Q: What does r²SCAN give for Se at the Σ5 symmetric tilt grain boundary on the (310) plane with [001] tilt axis in fcc Cu (area per solute atom of 0.81 nm²) (remark: this method missed its lab check)?
A: The segregation energy at the most stable site, relative to a substitutional site in bulk Cu (negative = favorable segregation) is -0.92 eV.

Task: estimate the r²SCAN result for Al segregant at the Ti-terminated Cu(111)/TiN(111) coincidence interface (ground-state interstitial site, one solute per 0.66 nm² of interface, 4:3 surface-cell match, rotation angle 30°, TiN under -2.4% and -2.4% in-plane strain) (remark: not checked against measurements; an idealized interface, with no sites tried inside the TiN).
Answer: energy change on moving the solute from a substitutional site in bulk Cu to the segregation site 0.89 eV